First-principles data

PBE predicts that LaMnZn₂ (P4/mmm) ((001) in-plane biaxial strain of -2.25%) has a net moment of 0.82 μB per atom. AM05 predicts that VS₂ (vanadium disulfide) (Pa3̄) has a net moment of 0.46 μB per atom. optB88-vdW gives BaNiSe₂ (R3̄m) a net moment of 0.00 μB per atom. PBEsol gives CoNiO₂ (R3̄m) (-0.75% [0001] uniaxial strain) a net moment of 0.25 μB per atom.